PET-MAD-S 1.6 (machine-learned potential) run on Au2Ga2Sb [#194], neutral Sb vacancy defect, 30-atom supercell, elemental reference states finished: formation energy = 0.71 eV
r2SCAN+rVV10 run on TiTaCo2 [P4/mmm], neutral Ti-on-Ta antisite, 32-atom cell, from the pure elements finished: formation energy = -0.18 eV
PBEsol run on ordered In0.875Ga0.125P0.625As0.375 [#156], neutral In vacancy defect (site 2 of 7), 48-atom supercell, elemental reference states (remark: doubtful) finished: formation energy = 3.05 eV
r2SCAN run on ordered In0.375Al0.625P0.75Sb0.25 [#8], neutral Sb-on-In antisite (site 3 of 3), 48-atom supercell, elemental reference states finished: formation energy = 2.49 eV
MACE-MPA-0 (machine-learned potential) run on TaPdZn2 [P4/mmm], neutral Pd-on-Ta antisite, 32-atom cell, from the pure elements finished: formation energy = -0.37 eV
PBEsol run on Hf2Zr2N3 [#2], neutral N vacancy defect (next to 2 Hf and 4 Zr), 28-atom supercell, elemental reference states finished: formation energy = 3.87 eV
PBEsol run on Ca2Zn3InGa4 [P-4m2], neutral Ga-on-Zn antisite (8-fold site), 30-atom cell, from the pure elements (remark: doubtful: it relaxed to a cell whose proportions differ from the given one's by over 8%) finished: formation energy = -0.11 eV
r2SCAN run on CaMg2Au2 [#123], neutral Mg-on-Au antisite, 30-atom supercell, elemental reference states finished: formation energy = 1.52 eV